Calculated properties

H_i in amorphous InGaZnO4 generated with a cooling rate of 3 K/ps, mean over samples by DD-PBE0 + transition-state theory with r²SCAN prefactors (remark: a learned potential made the glass; the activation energy is too high, to judge by measurements) => log10 of the defect diffusion coefficient in cm²/s for charge state +1 at 100 °C -18.1, log10 of the defect diffusion coefficient in cm²/s for charge state +1 at 200 °C -14.6, log10 of the defect diffusion coefficient in cm²/s for charge state +1 at 300 °C -12.2, log10 of the defect diffusion coefficient in cm²/s for charge state +1 at 400 °C -10.6